First-principles data

r2SCAN gives Ag4 Au5 Cu1 (P4/mmm) an elastic constant (C11) of 170 GPa, an elastic constant (C12) of 105 GPa, an elastic constant (C13) of 122 GPa, an elastic constant (C33) of 154 GPa, an elastic constant (C44) of 43.2 GPa and an elastic constant (C66) of 21.6 GPa.
r2SCAN gives Cu1 Sc5 Zn4 (P4/mmm) a permittivity at 633 nm (ε1) of 1.1 and a permittivity at 633 nm (ε2) of 15.
r2SCAN predicts that LaNi6Ga4 (P-6m2) has a nearest neighbours (Ni–Ga) of 2.38 Å and a nearest neighbours (La–Ga) of 3.06 Å.
r²SCAN+rVV10 gives KGaBr4 (R3c) a mean Bader charge (K) of 0.87 e, a mean Bader charge (Ga) of 1.40 e and a mean Bader charge (Br) of -0.57 e.
r2SCAN predicts that Ge4 La2 Ni3 Sn1 (P4̄m2) has a unscreened plasma energy of free electrons of 3.73 eV, a least unscreened plasma energy over polarisations of 2.04 eV, a lowest plasmon of 15.21 eV, a sunlight absorbed by an opaque piece of 45 %, a daylight through a 10 nm film of 25 % and a width of hyperbolic range of 0.00 eV.
r2SCAN gives Na2Mg2WO6 (C2/m) an energy above hull of 74 meV/atom, a cohesive energy of 5.28 eV/atom, a density of 4.84 g/cm³ and a formation energy with spin-orbit coupling of -2.491 eV/atom.
r2SCAN gives BaCuAl2 (R3m) (remark: metallic, and in good metals electrons carry most of the heat) a bulk over shear modulus of 1.74, a longitudinal sound speed of 4.54 km/s, a transverse sound speed of 2.59 km/s, a mean sound speed of 2.88 km/s, a Debye temperature of 293 K and a minimum lattice thermal conductivity of 0.63 W/(m K).
r2SCAN gives Co2 Ge1 V1 (P6₃/mmc) a states at the Fermi level per eV per atom of its element (Co 3d) of 0.60, a states at the Fermi level per eV per atom of its element (V 3d) of 0.43, a states at the Fermi level per eV per atom of its element (Ge 4s) of 0.009 and a states at the Fermi level per eV per atom of its element (Ge 4p) of 0.12.
r2SCAN predicts that Mg4 S8 Sc3 (C2/m) has an energy of formation of -1.9 eV per atom.
r²SCAN+rVV10 predicts that BaPd2Sb2 (I4/mmm) has an interband ε2 (3 eV) of 9.3 and an interband ε2 (5 eV) of 6.9.
r2SCAN gives Al2 Ba1 Ir1 (R3̄m) a nearest neighbours (Ir–Al) of 2.54 Å and a nearest neighbours (Ba–Al) of 3.48 Å.
r2SCAN gives Ir1 La2 Ni3 (R3̄m) a calculated band gap of 0.0 eV.